Computed values

compound; case; method; remark; shift of the metal/oxide barrier for electrons (positive toward higher effective work function) [eV]
C on N's site in a stack of monoclinic HfO2(010) between TiN(001) electrodes with 3.7 more O per nm²; in the electrode's outer plane at interface 1, at a site bonded to 5 Ti, 9.4×10¹³ per cm²; LAK; "one site in one model; only its sign was checked against measurements"; 0.00
interstitial O in a stack of monoclinic HfO2(010) between Mo(110) electrodes with 5.6 more O per nm²; 3.8 Å from the electrode's outer plane at interface 1, in the monoclinic HfO2, 9.4×10¹³ per cm²; HSE06; "one site in one model; the defect moves or rebonds away from this site; only its sign was checked against measurements"; 0.06
F on O's site in a stack of amorphous HfO2 between W(110) electrodes; 2.1 Å from the electrode's outer plane at interface 1, at a site bonded to 1 Hf + 3 W, 8.8×10¹³ per cm²; PBEsol; "one site in one model; the defect moves or rebonds away from this site; only its sign was checked against measurements"; 0.09
interstitial F in a stack of orthorhombic Hf0.5Zr0.5O2 between TiN(111) electrodes with 5.6 more O per nm²; 2.1 Å from the outermost atomic plane of the electrode at interface 2, 6.3×10¹³ cm⁻²; r²SCAN; "one site in one model; the oxide holds a little charge at the Fermi level; only its sign was checked against measurements"; 0.13
Si on Hf's site in a stack of monoclinic HfO2(001) between TaN(001) electrodes; 2.5 Å from the electrode's outer plane at interface 1, at a site bonded to 1 N + 6 O, 7.5×10¹³ per cm²; LAK; "one site in one model; includes a wider rearrangement of the stack; only its sign was checked against measurements"; 0.06
Nb on Al's site in a stack of amorphous Al2O3 between Mo(110) electrodes with 6.2 more O per nm²; 2.1 Å from the electrode's outer plane at interface 1, at a site bonded to 5 O, 8.9×10¹³ per cm²; r²SCAN; "one site in one model; only its sign was checked against measurements"; 0.08
Al on W's site in a stack of orthorhombic Hf0.5Zr0.5O2 between W(001) electrodes with 6.0 more O per nm²; topmost electrode plane facing the oxide at interface 1, 2 O + 6 W ligands, N_s = 7.5×10¹³ cm⁻²; r²SCAN; "one site in one model; only its sign was checked against measurements"; -0.14